Compound  Symmetry  System  Theory  Remark  Result  expt.
Mo4S7Se  P3m1, no. 156  -0.5% biaxial strain in the (0001) plane  LDA  -  hole conductivity effective mass (directional harmonic mean) 0.917 m₀  -
Mo4S4SeTe3  Cm, no. 8  +1.6% biaxial strain in the (100) plane, other dimensions held  SevenNet-l3i5+D3(BJ) (machine-learned potential)  -  strain energy E_s 5.894 meV/atom; mean in-plane stress (negative in compression) 2.870 GPa  -
InGa2AlSe4  P3m1, no. 156  -1% biaxial strain in the (0001) plane  PBE+D4  -  CBM effective mass 0.48 m₀  -
GaAlN2  R3m, no. 160  R3m order with 12% unlike pairs  LDA  -  calculated bandgap 2.4 eV  -
Cs2Sc2SO3  R-3m  -  GGA-PBE  -  E_form -2.4 eV atom⁻¹  -
tetragonal PbTiO3  P4mm, no. 99  -1.6% uniaxial strain along [110]  GGA-PBEsol  -  ⟨ε_⊥⟩ 1.685 %  -
MnCoPtPd  Pmm2, no. 25  -1.5% uniaxial strain along [100], other dimensions held  GGA-PBE  -  magnetic moment per atom 0.0 μ_B/atom  -
hcp Mg  P6_3/mmc, no. 194  -1.5% biaxial strain in the (10-10) plane  r²SCAN  without LO-TO splitting  highest-frequency Γ mode without LO–TO splitting 286 cm-1  unstrained Mg (hcp, P63/mmc): highest zone-centre phonon = 7.23 THz (290 K, Γ3+ mode, from force-constant fit to measured phonon data)